Simulation summary

formula  symmetry  theory  remark  highest phonon wavenumber at q = 0 (without LO–TO splitting) [cm⁻¹]
Pb2AlTaO6  P4/mmm  DFT (LDA)  without LO-TO splitting  764